r2SCAN with half a core hole run on amorphous InGaZnO4 of low density (5.53 g/cm³), O atom (neighbours Zn at 1.96 Å (which has 4 O), Zn at 1.98 Å (4 O), In at 2.06 Å (5 O)), defect-free, quenched sample 5, 1 eV broadening, energy scale calibrated to ZnO's measured peak (remark: not checked against measurements; a learned potential made the glass) finished: O K-edge absorption cross section at the 1st of 3 peaks = 0.87 Mb, O K-edge XAS intensity at the top of peak 2 of 3 (as a cross section) = 0.85 Mb, O K-edge absorption cross section at the 3rd of 3 peaks = 0.82 Mb
r2SCAN with a full core hole run on In-Zn-O in the amorphous phase (In:Zn at. ratio 2:1), O atom (neighbours In at 2.09 Å (which has 5 O), In at 2.12 Å (5 O), In at 2.13 Å (6 O)), defect-free, quenched sample 1, 1 eV broadening, energy scale calibrated to ZnO's measured peak (remark: not checked against measurements; a learned potential made the glass) finished: O K-edge absorption cross section at the 1st of 2 peaks = 1.17 Mb, O K-edge XAS intensity at the top of peak 2 of 2 (as a cross section) = 0.68 Mb
r2SCAN with half a core hole run on amorphous In-Ga-Zn oxide (In:Ga:Zn = 1:1:2), O atom (neighbours Zn at 1.95 Å (which has 4 O), Zn at 2.00 Å (4 O), Zn at 2.04 Å (4 O), Zn at 2.07 Å (4 O)), defect-free, quenched sample 6, 1 eV broadening, energy scale calibrated to ZnO's measured peak (remark: not checked against measurements; a learned potential made the glass) finished: O K-edge absorption cross section at the 1st of 2 peaks = 1.18 Mb, O K-edge XAS intensity at the top of peak 2 of 2 (as a cross section) = 1.08 Mb
r2SCAN with a full core hole run on amorphous In-Ga-Zn oxide (In:Ga:Zn = 3:2:1), mean spectrum of 8 random O atoms, defect-free, quenched sample 3, 1 eV broadening, energy scale calibrated to ZnO's measured peak (remark: not checked against measurements; a learned potential made the glass) finished: cross-section at the top of the only O K-edge NEXAFS peak = 0.94 Mb
LAK with a full core hole on r2SCAN geometries run on amorphous In-Ga-Zn-O (In:Ga:Zn = 1:4:1), O atom (neighbours Ga at 1.83 Å (which has 4 O), Ga at 1.92 Å (5 O), Ga at 1.94 Å (5 O)), defect-free, quenched sample 3, 1 eV broadening, energy scale calibrated to ZnO's measured peak (remark: not checked against measurements; a learned potential made the glass) finished: O K-edge absorption cross section at the 1st of 4 peaks = 1.26 Mb, O K-edge XAS intensity at the top of peak 2 of 4 (as a cross section) = 0.73 Mb, O K-edge absorption cross section at the 3rd of 4 peaks = 0.55 Mb, O K-edge XAS intensity at the top of peak 4 of 4 (as a cross section) = 0.52 Mb
r2SCAN with half a core hole run on In-Ga-O in the amorphous phase (In:Ga at. ratio 1:5), O atom (neighbours Ga at 1.88 Å (which has 4 O), Ga at 1.91 Å (4 O), In at 2.14 Å (5 O)), defect-free, quenched sample 8, 1 eV broadening, energy scale calibrated to ZnO's measured peak (remark: not checked against measurements; a learned potential made the glass) finished: O K-edge absorption cross section at the 1st of 2 peaks = 1.20 Mb, O K-edge XAS intensity at the top of peak 2 of 2 (as a cross section) = 1.16 Mb
r2SCAN with half a core hole run on In-Ga-O in the amorphous phase (In:Ga at. ratio 2:1), O atom (neighbours Ga at 2.04 Å (which has 6 O), In at 2.12 Å (5 O), In at 2.19 Å (6 O), In at 2.26 Å (7 O)), defect-free, quenched sample 2, 1 eV broadening, energy scale calibrated to ZnO's measured peak (remark: not checked against measurements; a learned potential made the glass) finished: O K-edge absorption cross section at the 1st of 3 peaks = 1.27 Mb, O K-edge XAS intensity at the top of peak 2 of 3 (as a cross section) = 0.91 Mb, O K-edge absorption cross section at the 3rd of 3 peaks = 0.94 Mb
r2SCAN with a full core hole run on amorphous In-Ga oxide (In:Ga = 1:2), O atom (neighbours Ga at 1.85 Å (which has 5 O), Ga at 1.91 Å (6 O), In at 2.07 Å (6 O)), defect-free, quenched sample 1, 1 eV broadening, energy scale calibrated to ZnO's measured peak (remark: not checked against measurements; a learned potential made the glass) finished: O K-edge absorption cross section at the 1st of 5 peaks = 0.83 Mb, O K-edge XAS intensity at the top of peak 2 of 5 (as a cross section) = 0.79 Mb, O K-edge absorption cross section at the 3rd of 5 peaks = 0.87 Mb, O K-edge XAS intensity at the top of peak 4 of 5 (as a cross section) = 0.88 Mb, O K-edge XAS intensity at the top of peak 5 of 5 (as a cross section) = 0.40 Mb